B2GP-PLYP-D3(BJ)//ωB97X-D3(BJ) gives the dissociation of ZnCl2(NH3) into ZnCl(NH3) and Cl in the gas phase (remark: not checked against measurements) a dissociation energy at 0 K of 4.60 eV.